Simulation summary

| Crystal | Space group | Case | Method | Remark | Result | lab value |
|---|---|---|---|---|---|---|
| W2TaGeSi5 | Cm, no. 8 | - | DFT (PBE) | - | D(E) averaged from about 0.2 eV below to about 0.2 eV above EF 0.255 states/eV per atom | - |
| tungsten monocarbide | P63mc, no. 186 | lattice fixed to that of WN | DFT-LDA | - | D(E) averaged from about 0.2 eV below to about 0.2 eV above EF 0.272 states/eV per atom; average Fermi velocity 3.797 10⁵ m/s | - |
| VTaSe4 | P-6m2, no. 187 | biaxially strained by +1.6% in the (0001) plane | DFT (r2SCAN) | - | D(E) averaged from about 0.2 eV below to about 0.2 eV above EF 0.500 states/eV per atom; spin polarization near the Fermi level 20.10 %; largest single-site spin moment (m_max) 1.199 Bohr magnetons | - |
| CuMg4As3 | P-6m2 | - | PBE+D3(BJ) | - | D(E) averaged from about 0.2 eV below to about 0.2 eV above EF 0.178 states/eV per atom | - |
| 2H Cu3Al martensite | - | - | DFT (PBEsol) | - | D(E) averaged from about 0.2 eV below to about 0.2 eV above EF 0.315 states/eV per atom; total-energy difference E − E_Pmmm -53.65 meV atom⁻¹ | - |
| TlGaAs2 | P4/mmm, no. 123 | - | rev-vdW-DF2 | doubtful: the k-mesh, or the interpolation on it, may be too coarse | D(E) averaged from about 0.2 eV below to about 0.2 eV above EF 0.526 states/eV per atom; average Fermi velocity 6.700 10⁵ m/s | - |
| bcc Fe | Im-3m | - | DFT (PBE) | - | D(E) averaged from about 0.2 eV below to about 0.2 eV above EF 0.965 states/eV per atom; average Fermi velocity 3.908 10⁵ m/s; spin polarization near the Fermi level 47.15 %; G_VRH 84.10 GPa; VRH Young's modulus 220.4 GPa; C11 277.4 GPa | shear modulus 80 GPa (α, 298 K), Young's modulus 210 GPa (welded), C11 237 GPa (bcc, 250 K) |
| Cs2Ba3Sr3 | R3m | -2% uniaxial strain along [0001] | PBE+D4 | - | D(E) averaged from about 0.2 eV below to about 0.2 eV above EF 1.653 states/eV per atom | - |
| PdFeCo3Ni3 | P4mm, no. 99 | - | AM05 | - | D(E) averaged from about 0.2 eV below to about 0.2 eV above EF 1.061 states/eV per atom; spin polarization near the Fermi level -67.65 %; largest single-site spin moment (m_max) 2.666 Bohr magnetons | - |
| NiCdGa4Bi4 | C222 | at 4.5 GPa | DFT (PBEsol) | - | D(E) averaged from about 0.2 eV below to about 0.2 eV above EF 0.463 states/eV per atom | - |
| Fe3Co4Pt | Cmmm, no. 65 | ε_[001] = -2.4%, uniaxial | AM05 | - | D(E) averaged from about 0.2 eV below to about 0.2 eV above EF 0.703 states/eV per atom; spin polarization near the Fermi level -43.69 %; largest single-site spin moment (m_max) 2.718 Bohr magnetons | - |
| GeSi4C4Sn | Imm2, no. 44 | biaxially strained by +2% in the (001) plane | DFT (r2SCAN) | - | D(E) averaged from about 0.2 eV below to about 0.2 eV above EF 0.090 states/eV per atom | - |
| HfNbN2 | P4/mmm, no. 123 | - | TPSS | - | D(E) averaged from about 0.2 eV below to about 0.2 eV above EF 0.424 states/eV per atom | - |
| RuCoPtAg | Pmmm, no. 47 | under 3 GPa pressure | LDA (VWN) | - | D(E) averaged from about 0.2 eV below to about 0.2 eV above EF 1.627 states/eV per atom; average Fermi velocity 2.543 10⁵ m/s; spin polarization near the Fermi level -18.12 %; largest single-site spin moment (m_max) 1.451 Bohr magnetons | - |
| Nb6AlP | Pm-3, no. 200 | - | DFT-LDA | - | D(E) averaged from about 0.2 eV below to about 0.2 eV above EF 1.094 states/eV per atom | - |
| Ni3Cu3Sn2 | R3m | at 4.5 GPa | DFT (r2SCAN) | - | D(E) averaged from about 0.2 eV below to about 0.2 eV above EF 0.420 states/eV per atom | - |